Simulation summary

[DD-RSH-CAM] beta-Si3N4 in P63/m, substitutional Re impurity at the Si site (remark: spin-orbit coupling matters here, and is left out; less sure for a partly filled d or f shell; an unsure finite-size correction; the carriers may be the host's own; a charge may not be stable): (4-/5-) level relative to the valence band maximum = 6.37 eV, (4-/5-) level's depth below the conduction band minimum = 0.51 eV
[rev-vdW-DF2] single Ag atom adsorbed on a suspended 2H-MoS2 monolayer (remark: such values missed their lab check): (+/0) level relative to the valence band maximum = 0.80 eV, (+/0) level's depth below the conduction band minimum = 0.93 eV, CTL (+1/0) w.r.t. vacuum = -5.36 eV, (0/-) level relative to the valence band maximum = 1.93 eV, (0/-) level's depth below the conduction band minimum = -0.20 eV, CTL (0/-1) w.r.t. vacuum = -4.23 eV